Computed values

Al4Co2Ni [R-3m] by optPBE-vdW => density of states within about 0.2 eV of the Fermi level 0.436 states/eV per atom
AuSn4 [I41/a] by LAK => density of states within about 0.2 eV of the Fermi level 0.461 states/eV per atom
Fe3PtNi4 [C2/m] by r2SCAN meta-GGA => density of states within about 0.2 eV of the Fermi level 0.502 states/eV per atom, spin polarisation near the Fermi level -44.61 %, largest spin moment on one atom 3.043 μB
SiMnSe4 [C2/m], -1% biaxial strain in the (100) plane by optB86b-vdW => density of states within about 0.2 eV of the Fermi level 0.258 states/eV per atom, spin polarisation near the Fermi level -6.46 %, largest spin moment on one atom 2.857 μB